First-principles data

Compound  Symmetry  Method  ε″ (interband, 3 eV)  ε″ (interband, 5 eV)
MgNiSn3  C2/m  r2SCAN  18  4.9